tetragonal BeAg2SnS4 (space group #121), Bi_Sn, sublattice concentration 1/4 by TASK -> calculated largest gap near EF 0.473 eV, calculated E_LUMO − E_HOMO 0.000 eV
hexagonal TaW3S2Se6 (space group #187), Sb_Se (site 2 of 3), 4.17% Sb-doped by r²SCAN+D3(BJ) -> a-axis length 3.310 Å, c lattice constant 25.75 Å, ⟨dNN⟩ (dopant site, 3-fold coordination) 2.746 Å, per-atom volume change ΔV/V0 0.584 %
orthorhombic Ag7Zn2Ga2 (space group #44) by PET-OMAD-S (machine-learned potential) (remark: doubtful: it relaxed to a cell whose proportions differ from the given one's by over 8%) -> bulk modulus 98 GPa
WSb2S (space group C2/m) by r²SCAN+SOC -> calculated band gap Eg 0.00 eV
orthorhombic La2RuNi3As4 (space group #21), P_As (site 2 of 3), sublattice concentration 1/12 by DFT (r2SCAN) -> a-axis length 5.973 Å, lattice parameter b 5.971 Å, c lattice constant 9.657 Å, ⟨dNN⟩ (dopant site, 4-fold coordination) 2.291 Å, per-atom volume change ΔV/V0 -0.680 %
orthorhombic WPt2(001) surface (space group #63), film thickness 9.0 Å by MVS -> DOS within ~0.2 eV of EF 0.551 states/eV per atom
monoclinic Ag2GeTe3 (space group #9) by SevenNet-0 (machine-learned potential) -> formation energy -0.11 eV/atom
tetragonal MnFePd3Ni3 (space group #99) by rMS-RPBEl -> DOS within ~0.4 eV of EF 0.572 states/eV per atom, spin polarisation in the vicinity of the Fermi level -37.18 %, highest spin magnetic moment among all atomic sites 3.895 Bohr magnetons
triclinic LiMnAsO5 (space group #2), V_Li^{0}, 32 atoms per supercell by WC -> net spin magnetization integrated over the cell 1 Bohr magnetons, highest spin magnetic moment among all atomic sites 2.509 Bohr magnetons
rhombohedral Zr2ZnN(11-20) surface (space group #166), film thickness 8.1 Å by vdW-DF-cx -> DOS within ~0.2 eV of EF 0.645 states/eV per atom
Ca2PtSi (space group R3m), neutral Si vacancy, 28-atom cell by DFT (r2SCAN) -> mean outward NN displacement Δr around the defect 0.182 Å, maximum change in position of a host atom 0.183 Å
TiV4Mo (space group Cmmm) by PET-OMat-S (machine-learned potential) -> formation energy -0.02 eV/atom
orthorhombic Pd3Cu3Ga2 (space group #47), V_Cu^{0} (next to 4 Cu, 4 Ga and 4 Pd), 32 atoms per supercell by DFT (r2SCAN) -> mean outward NN displacement Δr around the defect -0.018 Å, maximum change in position of a host atom 0.054 Å
cubic Cs2KMoF6 (space group #225), Cs_i^{0}, 30 atoms per supercell by DFT (PBEsol) -> calculated largest gap near EF 0.875 eV, calculated E_LUMO − E_HOMO 0.393 eV
orthorhombic MgMn2O4 (space group #70), Ti_Mn, sublattice concentration 1/8 by DFT (r2SCAN) -> calculated largest gap near EF 0.321 eV, calculated E_LUMO − E_HOMO 0.144 eV
cubic Cr3Al (space group #223) by SCAN -> DOS within ~0.4 eV of EF 0.637 states/eV per atom